DFT results

A F dopant on a Se site in As2Se2S [C2/m] (4i site at (0.48, 0, 0.72), under the growth conditions most favorable for the defect) was studied in r2SCAN+rVV10 with HSE06 band edges, where its energy of formation for net charge +1 with the electron chemical potential at the VBM equals 0.22 eV, its energy of formation for net charge 0 with the electron chemical potential at the VBM equals 1.02 eV and its energy of formation for net charge -1 with the electron chemical potential at the VBM equals 1.44 eV.
A La dopant on a Ca site in Ca4AsPO [I4mm] (Wyckoff position 2a (0, 0, 0.35)) was studied in r2SCAN with HSE06 band edges, where its donor level (+/0) above Ev equals 2.02 eV and its donor level (+/0) below Ec equals 0.01 eV.